Simulation summary

r²SCAN+U predicts that the (10-14) surface plane of FeGaF6 (R-3) (top layer 2 F, then FeGaF2) has an occupied surface-state energy referenced to the valence band top of 1.06 eV and an isotropic part of the surface stress tensor (positive for tension) of -0.2 N/m. r²SCAN predicts that the (10-10) surface plane of 6H-ZnS (P63mc) (top layer a half layer of ZnS, then ZnS) has an occupied surface-state energy referenced to the valence band top of 1.04 eV, an energy of the lowest unoccupied surface state below the CBM of 0.43 eV and an isotropic part of the surface stress tensor (positive for tension) of -0.3 N/m. r²SCAN gives the (100) surface of SmBS3 (Pna21) (ending in half a plane of S over Sm, B, S, S, S, S, B, Sm and 2 S) (remark: 4f levels left out) an occupied surface-state energy referenced to the valence band top of 0.37 eV and an isotropic part of the surface stress tensor (positive for tension) of 0.8 N/m. r²SCAN predicts that the (10-11) surface plane of CaAs2O6 (P-31m) (top layer O, then O and As) has an occupied surface-state energy referenced to the valence band top of 0.83 eV and an isotropic part of the surface stress tensor (positive for tension) of 1.2 N/m. r²SCAN predicts that the (10-14) surface plane of SrHf4(AsO4)6 (R-3) (top layer O, then Hf2O2) has an occupied surface-state energy referenced to the valence band top of 1.03 eV, an energy of the lowest unoccupied surface state below the CBM of 0.34 eV and an isotropic part of the surface stress tensor (positive for tension) of 0.3 N/m. r²SCAN gives the (110) surface of AgSc(SO4)2 (C2/m) (ending in O over S and O) an occupied surface-state energy referenced to the valence band top of 0.42 eV and an isotropic part of the surface stress tensor (positive for tension) of 0.1 N/m. r²SCAN+rVV10 predicts that the (010) surface plane of C5H9CdClN2S3 (P-1) (top layer S, then C, H, H and H) has an occupied surface-state energy referenced to the valence band top of 0.67 eV and an isotropic part of the surface stress tensor (positive for tension) of 0.1 N/m. r²SCAN+rVV10 predicts that the (001) surface plane of Ba2TiS4 (P21/m) (top layer Ba, then S) has an occupied surface-state energy referenced to the valence band top of 0.14 eV and an isotropic part of the surface stress tensor (positive for tension) of 0.3 N/m. r²SCAN gives the (010) surface plane of Al2Se3 (Cc) (top layer AlSe3, then Al) an occupied surface-state energy referenced to the valence band top of 0.22 eV and an isotropic part of the surface stress tensor (positive for tension) of 0.1 N/m. r²SCAN gives the (01-1) surface of SrBi2B4O10 (P-1) (ending in O over O and Bi) an occupied surface-state energy referenced to the valence band top of 0.45 eV and an isotropic part of the surface stress tensor (positive for tension) of 0.0 N/m. r²SCAN predicts that the (001) surface plane of BaSeO4 (Pnma) (top layer O, then O and Ba) has an occupied surface-state energy referenced to the valence band top of 0.26 eV and an isotropic part of the surface stress tensor (positive for tension) of 0.8 N/m. r²SCAN+rVV10 predicts that the (100) surface of C5H9Cl5MoNO2 (P21) (ending in H over H, half a plane of H, 2 C, half a plane of H, OH and Cl) has an occupied surface-state energy referenced to the valence band top of 0.17 eV and an isotropic part of the surface stress tensor (positive for tension) of 0.0 N/m. r²SCAN predicts that the (110) surface plane of spinel ZnCr2S4 (top layer a half layer of S, then a half layer of Cr, a half layer of S and ZnCrS2) has an occupied surface-state energy referenced to the valence band top of 0.52 eV and an isotropic part of the surface stress tensor (positive for tension) of -0.2 N/m. r²SCAN gives the (010) surface plane of ordered Hf0.5Ti0.5O2 (P-1) (top layer O, then O and Ti) an occupied surface-state energy referenced to the valence band top of 0.38 eV and an isotropic part of the surface stress tensor (positive for tension) of 0.6 N/m. r²SCAN gives the (11-20) surface of ZnTi(SO4)3 (R3c) (ending in 3 O over O, S and S2O3) an occupied surface-state energy referenced to the valence band top of 1.57 eV and an isotropic part of the surface stress tensor (positive for tension) of 0.7 N/m. r²SCAN predicts that the (110) surface plane of ZnGaAlO4 (Imma) (top layer a half layer of Zn, then 2 O) has an occupied surface-state energy referenced to the valence band top of 0.58 eV, an energy of the lowest unoccupied surface state below the CBM of 0.19 eV and an isotropic part of the surface stress tensor (positive for tension) of 1.2 N/m. r²SCAN+U gives the (10-1) surface of Y2CuFeO6 (P21/c) (ending in 2 O over O) an occupied surface-state energy referenced to the valence band top of 0.24 eV, an energy of the lowest unoccupied surface state below the CBM of 0.10 eV and an isotropic part of the surface stress tensor (positive for tension) of 2.6 N/m. r²SCAN predicts that the (11-1) surface of ZrSi2O6 (C2/c) (ending in O over Si) has an occupied surface-state energy referenced to the valence band top of 0.65 eV and an isotropic part of the surface stress tensor (positive for tension) of -0.5 N/m. r²SCAN+rVV10 predicts that the (10-1) surface plane of ZrSe2S (P21/m) (top layer S, then 2 Se) has an occupied surface-state energy referenced to the valence band top of 0.20 eV and an isotropic part of the surface stress tensor (positive for tension) of 0.0 N/m. r²SCAN+rVV10 gives the (110) surface of Ca6ZrSe8 (Fm-3m) (ending in half a plane of Se over half a plane of Ca, half a plane of Se and Ca2ZrSe4) an occupied surface-state energy referenced to the valence band top of 0.29 eV and an isotropic part of the surface stress tensor (positive for tension) of 0.3 N/m. r²SCAN gives the (100) surface plane of BaSr2ZnO4 (Cmcm) (top layer BaSr2ZnO4, then BaSr2ZnO4) an occupied surface-state energy referenced to the valence band top of 0.90 eV, an energy of the lowest unoccupied surface state below the CBM of 0.67 eV and an isotropic part of the surface stress tensor (positive for tension) of 0.6 N/m. r²SCAN gives the (010) surface plane of CaS3O10 (P21/c) (top layer O (out of SO), then O, O, S (out of SO) and SO) an occupied surface-state energy referenced to the valence band top of 0.39 eV and an isotropic part of the surface stress tensor (positive for tension) of 0.4 N/m. r²SCAN gives the (110) surface plane of KSb4F13 (I-4) (top layer a half layer of K, then F) an occupied surface-state energy referenced to the valence band top of 0.11 eV and an isotropic part of the surface stress tensor (positive for tension) of -0.2 N/m. r²SCAN+rVV10 predicts that the (001) surface plane of orthorhombic perovskite BaZrS3 (top layer 2 S, then S) has an occupied surface-state energy referenced to the valence band top of 0.32 eV and an isotropic part of the surface stress tensor (positive for tension) of 0.6 N/m.